DFT results

Task: estimate the r2SCAN result for TiRhGe (space group P-62m).
Answer: Ti 3d PDOS at EF (states/eV/Ti atom) 1.36, Rh 4d PDOS at EF (states/eV/Rh atom) 0.79, Ge 4s PDOS at EF (states/eV/Ge atom) 0.034 and Ge 4p PDOS at EF (states/eV/Ge atom) 0.20

Task: estimate the r2SCAN result for SrCa2RhO5 (space group Immm).
Answer: stiffness matrix element C44 75.4 GPa, stiffness matrix element C55 70.2 GPa and stiffness matrix element C66 22.4 GPa

Q: What does r2SCAN give for Ca3Zr3WN8 (space group R-3m)?
A: The energy above the convex hull is 50 meV per atom, the cohesive energy is 6.12 eV/atom, the crystallographic density Dx is 5.64 g/cc and the formation energy with SOC is -1.480 eV/atom.

Q: What does r2SCAN+rVV10 shifted to the HSE06 gap give for K3NdPm2Te6 (space group C2/m)?
A: The n(0) is 2.51, the optical permittivity ε_opt is 6.31, the refractive index n (λ = 589 nm) is 2.86, the Δn (long-wavelength limit) is 0.185, the double refraction for 589 nm light is 0.349 and the direct optical absorption onset E_onset at 1 μm⁻¹ is 2.66 eV.